formula & space group & system & theory & min. optical phonon freq. at Γ (imag. as negative) [cm-1] \\
\hline
HgCdSSe & P3m1 & -1% biaxial strain in the (0001) plane & PET-OMAD-S (machine-learned potential) & 25.28 \\
GaSc₂N₃ & Immm & +3.6% uniaxial strain along [100] & PET-OMat-S (machine-learned potential) & 93.13 \\